{"formula": "Zr replacing Al near the interface of an amorphous ZrO2 layer on amorphous Al2O3", "case": "d = 1.0 Å from interface 1 into a-Al2O3, local coordination 5 × O", "xc": "DFT (r2SCAN)", "remark": "one site in one model; the glass itself may hold the carrier; not converged with the cell's size; the same calculation in HSE06 missed its lab check", "thermodynamic transition level ε(+1/-1) relative to the valence band maximum of amorphous ZrO2 [eV]": 3.83}